Computed values

Q: What does r2SCAN on HSE06 geometries give for a defect pair of germanium on a lattice site and sulfur on a lattice site in c-silicon (charge +1, spin 1/2, about C3v symmetry, nucleus: Si with 4 Si at 2.35 to 2.36 Å, 3.65 Å from the atom with the most spin, mean of 3 alike) (remark: the isotropic part lacks core polarization)?
A: The isotropic ²⁹Si hyperfine coupling a is -24.1 MHz and the axial ²⁹Si hyperfine coupling b (A∥ = a + 2b) is -1.70 MHz.

Task: estimate the DFT-HSE06 result for a defect pair of carbon-site fluorine and carbon-site phosphorus in 4H-silicon carbide [P6₃mc, #186] (4H polytype, charge +1, spin 1/2, on the quasi-cubic site of C and the quasi-cubic site of C, about C1 symmetry, nucleus: Si with 3 C at 1.86 to 1.88 Å, with the most spin) (remark: the isotropic part lacks core polarization).
Answer: isotropic ²⁹Si hyperfine coupling a -384 MHz and axial ²⁹Si hyperfine coupling b (A∥ = a + 2b) -55.0 MHz